Calculated properties

r2SCAN run on cubic hafnium oxide (space group Fm3̄m) (remark: doubtful: it includes the strain energy of another functional's geometry) finished: energy relative to the P21/c structure = 99.99 meV/atom
PBEsol run on tetragonal tungsten trioxide (space group P4/ncc) finished: energy relative to the P21/c structure = 3.46 meV/atom